First-principles data

rhombohedral MgCd₃Pt₆Si₂ in #160 by N12 (remark: doubtful: it includes the strain energy of another functional's geometry) -> energy of mixing from Mg2Pt3Si and Cd2Pt3Si in the R-3m structure -4.154 meV/atom